Calculated properties

formula; symmetry; case; method; remark; result
baddeleyite-type HfO2; -; tungsten–scandium complex (W(Hf)–Sc(Hf)), charge 0, spin 1/2, about C1 symmetry, nucleus: Hf with 7 O at 2.04 to 2.29 Å, 3.39 Å from the atom with the most spin; HSE06 hybrid DFT; -; "atomic spin population (Voronoi partitioning) 0.007 electrons; d-orbital spin population in the atom's PAW sphere 0.007 electrons"
C; Fd-3m, no. 227; boron–aluminum complex (B(C)–Al(C)), charge -1, spin 1/2, about C3v symmetry, nucleus: C with 3 C at 1.50 to 1.51 Å and 1 Al at 1.78 Å, 2.98 Å from the atom with the most spin, mean of 3 alike; r2SCAN on HSE06 geometries; -; atomic spin population (Voronoi partitioning) 0.021 electrons
beta-Si3N4; -; hafnium–carbon complex (Hf(Si)–C(Si)), charge -3, spin 1/2, about C1 symmetry, nucleus: Si with 4 N at 1.70 to 1.74 Å, 2.6 Å from the atom with the most spin; DD-PBE0 on HSE06 geometries; -; atomic spin population (Voronoi partitioning) 0.021 electrons
3C-SiC; F-43m; Co on Si's site, 3C polytype, charge -1, spin 2, about D2d symmetry, nucleus: Co with 4 C at 1.99 Å, part of the defect and with the most spin; DD-PBE0 on HSE06 geometries; -; atomic spin population (Voronoi partitioning) 2.694 electrons
monoclinic ZrO2; P21/c; Cl on O's site next to Nb on Zr's site, charge +1, spin 1/2, on the O site with 3 Zr at a mean 2.09 Å, about C1 symmetry, nucleus: Nb with 6 O at 2.03 to 2.20 Å and 1 Cl at 2.37 Å, part of the defect and with the most spin; HSE06 hybrid DFT; -; "atomic spin population (Voronoi partitioning) 0.740 electrons; s contribution to the site's PAW-sphere spin magnetisation 0.005 electrons; N_p↑ − N_p↓ in the atom's PAW sphere 0.007 electrons; d-orbital spin population in the atom's PAW sphere 0.717 electrons"
A-La2O3; -; titanium dopant on a lanthanum site (Ti(La)), charge 0, spin 1/2, about Cs symmetry, nucleus: La with 7 O at 2.34 to 2.77 Å, 3.44 Å from the atom with the most spin; r2SCAN on HSE06 geometries; -; atomic spin population (Voronoi partitioning) 0.012 electrons
GaAs; -; zinc–silicon complex (Zn(Ga)–Si(As)), charge -1, spin 1/2, about C3v symmetry, nucleus: Ga with 1 Si at 2.38 Å and 3 As at 2.46 to 2.49 Å, 2.38 Å from the atom with the most spin, mean of 3 alike; PBEsol on HSE06 geometries; -; atomic spin population (Voronoi partitioning) 0.014 electrons
Si2N2O; Cmc21; Sc on Si's site, charge 0, spin 1/2, about C1 symmetry, nucleus: Si with 1 O at 1.61 Å and 3 N at 1.71 to 1.75 Å, 1.75 Å from the atom with the most spin; HSE06 hybrid DFT; -; "atomic spin population (Voronoi partitioning) -0.003 electrons; s contribution to the site's PAW-sphere spin magnetisation -0.003 electrons; N_p↑ − N_p↓ in the atom's PAW sphere -0.008 electrons; d-orbital spin population in the atom's PAW sphere 0.002 electrons"
zinc-blende SiGe; F-43m; P on Ge's site next to interstitial O, an ordered alloy, charge 0, spin 1/2, about Cs symmetry, nucleus: Si with 4 Ge at 2.40 to 2.41 Å, 5.99 Å from the atom with the most spin, mean of 2 alike; HSE06 hybrid DFT; "this charge is never the stable one; probably depends on the cell's size; sensitive to the k-mesh"; "atomic spin population (Voronoi partitioning) 0.014 electrons; s contribution to the site's PAW-sphere spin magnetisation 0.002 electrons; N_p↑ − N_p↓ in the atom's PAW sphere 0.002 electrons; d-orbital spin population in the atom's PAW sphere 0.001 electrons"
Si; -; nickel–boron complex (Ni(i)–B(Si)), charge 0, spin 1/2, about Cs symmetry, nucleus: Si with 4 Si at 2.36 to 2.44 Å and 1 Ni at 2.44 Å, 2.44 Å from the atom with the most spin, mean of 2 alike; HSE06 hybrid DFT; -; "atomic spin population (Voronoi partitioning) 0.017 electrons; s contribution to the site's PAW-sphere spin magnetisation 0.001 electrons; N_p↑ − N_p↓ in the atom's PAW sphere 0.010 electrons; d-orbital spin population in the atom's PAW sphere -0.001 electrons"
zircon-type HfSiO4; -; vacancy–fluorine complex (V(Hf)–F(O)), charge 0, spin 1/2, about C1 symmetry, nucleus: Si with 4 O at 1.60 to 1.69 Å, 1.69 Å from the atom with the most spin; HSE06 hybrid DFT; this charge is never the stable one; "atomic spin population (Voronoi partitioning) -0.005 electrons; s contribution to the site's PAW-sphere spin magnetisation -0.004 electrons; N_p↑ − N_p↓ in the atom's PAW sphere -0.009 electrons; d-orbital spin population in the atom's PAW sphere 0.002 electrons"
HfZrO4; Pc; Ag on Hf's site, polar orthorhombic phase, Hf and Zr in alternate (001) planes, charge +1, spin 1, about C1 symmetry, nucleus: Hf with 7 O at 2.03 to 2.24 Å, 2.24 Å from the atom with the most spin; PBEsol on HSE06 geometries; a lower, rearranged state exists; atomic spin population (Voronoi partitioning) -0.005 electrons
tetragonal SrTiO3; I4/mcm; Co on Ti's site, charge 0, spin 1/2, about C1 symmetry, nucleus: Ti with 6 O at 1.89 to 2.04 Å, 3.89 Å from the atom with the most spin; HSE06 hybrid DFT; some of the distortion may be the host's own; "atomic spin population (Voronoi partitioning) -0.002 electrons; N_p↑ − N_p↓ in the atom's PAW sphere -0.002 electrons"
Ge; -; cadmium on a lattice site (Cd(Ge)), at the measured lattice, charge -1, spin 1/2, about Cs symmetry, nucleus: Ge with 3 Ge at 2.42 to 2.43 Å and 1 Cd at 2.58 Å, with the most spin; DD-PBE0 on HSE06 geometries; "probably depends on the cell's size; sensitive to the k-mesh"; atomic spin population (Voronoi partitioning) 0.151 electrons
α-quartz SiO2; P3221; Ir on Si's site, charge -2, spin 1/2, about C1 symmetry, nucleus: Ir with 4 O at 1.98 to 2.05 Å, part of the defect and with the most spin; r2SCAN on HSE06 geometries; -; atomic spin population (Voronoi partitioning) 0.777 electrons
GaN; -; phosphorus–beryllium complex (P(N)–Be(Ga)), charge 0, spin 1/2, about Cs symmetry, nucleus: P with 3 Ga at 2.24 to 2.25 Å and 1 Be at 2.25 Å, part of the defect and with the most spin; r2SCAN on HSE06 geometries; -; atomic spin population (Voronoi partitioning) 0.433 electrons